Ba₄O₃ [R-3m]; anisotropic Eliashberg theory in r²SCAN; anisotropic Eliashberg T_c (r2SCAN, with any spin-orbit correction): 0.1 K
Zr₄TaN₇ [C2/m]; hybrid DFT (HSE06); heat of formation: -1.53 eV per atom
Mg₂HgTe₃ [P3m1]; r²SCAN+rVV10; theoretical density: 5.17 g/cc; ΔE vs. competing phases: 9 meV/atom; E_coh per atom: 2.71 eV per atom
FeGa₂N₃ [Pmn2₁]; r²SCAN with the gap of HSE06, with independent particles; 193 nm k value of the film: 0.86; film RI at 193 nm: 2.12